Calculated properties

RPBE gives Ir_2 on clean C54 TiSi2(001) (best structure found, including reacted configurations) (remark: the same calculation in r2SCAN+rVV10 missed its lab check; it reacts with the surface, and a lower structure may well be missing; the thin slab distorts; the surface is metastable, as it has a lower form) an energy per metal atom referenced to the bulk phase of the metal of -1.46 eV.